Simulation summary

Formula & Case & Functional & Remark & Result \\
\hline
(CH3)3CNH2(ad) → CH3C(CH2)(CH3)NH2(ad) + H(ad) on Cp/Ir(111) (Cp precoverage 1.9 × 10¹⁴ cm⁻²) & 1.61 nm² cell & harmonic transition-state theory on optB88-vdW//rev-vdW-DF2 & the same calculation in rev-vdW-DF2 missed its lab check on clean surfaces' barriers; the layer has a lower arrangement that the search missed; any barrier to entering the layer is left out; may be too fast, as any rise to the separated fragments isn't counted & log10 of the reaction probability per collision from the gas (300 °C, if the layer doesn't block it) -1.2 \\
elementary step (CH3)3CNH2(ad) → CH3C(CH2)(CH3)NH2(ad) + H(ad) on acac-modified Ru(0001) (ligand density 2.5 nm⁻²) & 1.59 nm² cell, acac: acetylacetonate & harmonic transition-state theory on optB88-vdW//rev-vdW-DF2 & the same calculation in rev-vdW-DF2 missed its lab check on clean surfaces' barriers; any barrier to entering the layer is left out; may be too fast, as any rise to the separated fragments isn't counted & log10 of the reaction probability per collision from the gas (300 °C, if the layer doesn't block it) -0.2 \\
dissociation of adsorbed MoOF4 into adsorbed MoF4 and O on Al-precovered Mo(110) (14.3 Al atoms per nm²) & 1.12 nm² cell & harmonic transition-state theory on optB88-vdW//rev-vdW-DF2 & the same calculation in rev-vdW-DF2 missed its lab check on clean surfaces' barriers; the barrier may be far too high, as the path may not begin at the reactant's lowest pose; the barrier may be far too high, as the top wasn't joined to the reactant; no saddle, as the path falls straight to the products; may be too fast, as any rise to the separated fragments isn't counted & log10 of the reaction probability per collision from the gas (300 °C) 0.0 \\